Calculated properties

Task: estimate the DFT (PBEsol) result for the (11-20) surface of Ru3Ir3Co (R3m) (4.0 Å film).
Answer: total magnetic moment per atom 0.20 μB/atom

Task: estimate the r²SCAN+SOC result for VSe2 (P-6m2).
Answer: total magnetic moment per atom 0.33 μB/atom